DFT results

Within PBEsol on HSE06 geometries, Ge on Si's site in beta-Si3N4 (P63/m) (charge -1, spin 1/2, about Cs symmetry, nucleus: N with 3 Si at 1.74 Å, 3.0 Å from the atom with the most spin) (remark: this charge is never the stable one) is found to have an a_iso(¹⁴N) of 2.58 MHz, a nitrogen-14 anisotropic hyperfine parameter (A∥ − a)/2 of 0.66 MHz, an e²Qq/h (¹⁴N) of -2.10 MHz and an atomic spin population (Voronoi partitioning) of 0.029 electrons.
The reaction Mo(MeCp)(CO)2(NO) → O* + C8H7MoNO2* (Mo(MeCp)(CO)2(NO) = dicarbonyl(methylcyclopentadienyl)(nitrosyl)molybdenum) at a full inhibitor layer of (dimethylamino)trimethylsilane (bound by SiMe3(NMe2) → SiC5H14N* + ½ H2; 2.0 per nm²) on clean W(110) surface (1.48 nm² supercell) was studied in r2SCAN+rVV10 (remark: not checked against measurements; the inhibitors move aside, over an unknown barrier; the top may be a constrained point on the way into the layer), where its ΔE_TS (vs. separated reactants) equals -0.14 eV.
an isolated system of one neutral ruthenium atom and one neutral rhenium atom (lowest-energy state found, with respect to the isolated atoms) was studied in scalar-relativistic PBE0 (remark: not checked against measurements; lacks spin-orbit coupling, which matters here), where its potential energy of interaction with the atoms 1.8 Å apart equals -0.718 eV and its potential energy of interaction with the atoms 2 Å apart equals -1.895 eV.
Within r2SCAN ΔSCF on r2SCAN+rVV10 geometries, a surface Si atom (bonded to 4 Ni and Si, and to Se of the adsorbate; 0.1 Å above the adsorbate-free surface's top heavy atom) beside reacted H2Se (split into Se (on Ni and Si) and 2 × H (on Si)) on clean NiSi(010) (Pnma setting, b the shortest axis) (θ = 0.89 nm⁻²) (remark: its lab check passed, but had no case like this; the thin slab distorts; the surface is metastable, as it has a lower form; other products may be lower) is found to have an E_B(Si 2p3/2) (E_F = 0, calibrated to one experimental line) of 99.58 eV, a ΔE_B(Si 2p3/2) relative to the substrate line of 0.02 eV, a ΔBE_initial(Si 2p3/2) vs. substrate peak of 0.09 eV and a relaxation contribution to the Si 2p3/2 chemical shift with respect to the substrate peak of -0.07 eV.
a shorted BaTiO3-based FeCAP (P4mm phase, (001) orientation) with Pt(001) electrodes (9 cation planes thick, ending in TiO2, fcc Pt strained to fit the film, abrupt single-domain model, polarity named as it started) was studied in r2SCAN+rVV10 (remark: not checked against measurements), where its average out-of-plane polar cation–anion displacement in the bulk equals 0.14 Å.
Within r2SCAN+rVV10, Pca2₁ ZrO2 with 6.25% Ge on the cation sites (single-domain (111) epitaxial film at +1% in-plane biaxial strain, single Zr30Ge2O64 SQS, 1 ∥ long axis, 3 ∥ polarization defined relative to the fluorite phase) (remark: not checked against measurements) is found to have a piezoelectric modulus d33,f of a laterally clamped film along the surface normal of -1.85 pm/V.
the HCHO/Ru(10-11) adsorption system was studied in optB88-vdW//rev-vdW-DF2 (remark: the same calculation in rev-vdW-DF2 missed its lab check), where its E_ad (negative = bound) equals -1.85 eV and its formation energy w.r.t. CH4(g) + H2O(g) + H2(g) equals 0.42 eV.
P on C's site next to interstitial N in 4H-SiC (P63mc) (4H polytype, charge 0, C1 symmetry, atom: the defect's N, with 1 C and 3 Si as neighbours) was studied in DFT-r2SCAN, where its Einstein frequency along the stiffest axis (all other atoms fixed) equals 1105 cm-1, its second-highest vibrational wavenumber from the single-atom partial Hessian (all other atoms frozen) equals 669 cm-1 and its Einstein wavenumber along the softest principal axis (all other atoms fixed) equals 304 cm-1.
gaseous NbO2Cl (name: chlorodioxoniobium) was studied in ωB97M-V//ωB97X-D3(BJ), where its O 2p weight in the hole orbital created by vertical ionization equals 98 % and its hole-orbital RMS radius (vertical ionisation) equals 1.6 Å.
Within HSE06 + one-dimensional multiphonon theory, Co incorporated on the Si sublattice (Co_Si) in zinc-blende Si0.5Ge0.5 (No. 216) (ordered-alloy cell, N↑ − N↓ equivalent to 2 μB with defect charge -1 and 3 μB with defect charge -2) (remark: other routes probably dominate; such values missed their lab check badly, and real capture can be far faster) is found to have a direct multiphonon-emission cross section for conduction-band electron capture at 300 K, q = -1 of 1.5e-22 cm², a direct multiphonon-emission cross section for conduction-band electron capture at 450 K, q = -1 of 7.3e-21 cm², a direct multiphonon rate coefficient for electron capture at T = 300 K into the defect with initial charge q = -1 of 3.1e-15 cm³/s and an activation energy of the electron capture cross-section near 300 K, charge state -1 of 0.27 eV.
a 2-atom Ir cluster on α-cristobalite SiO2(101) with 4.9 single silanols per nm² (unreacted with the surface) was studied in rev-vdW-DF2 (remark: the same calculation in r2SCAN+rVV10 missed its lab check; rests on an intact structure that is metastable against reacting with the surface; the flat form isn't level), where its energy of the heaped or upright form less the flat-lying form equals -0.27 eV.
Within RPBE, a 3-atom nickel nucleus on the clean ZrN(100) surface (best structure from the search, no reaction with the substrate) (remark: the same calculation in r2SCAN+rVV10 missed its lab check) is found to have an energy released per atom when isolated adatoms aggregate into the cluster (positive if exothermic) of 0.43 eV, an adatom detachment energy (one atom, final state an isolated adatom) of 0.50 eV, an energy per atom relative to the bulk metal of 0.96 eV and a per-atom atomisation energy of the adsorbed cluster into gas-phase atoms, leaving the clean slab of 3.17 eV.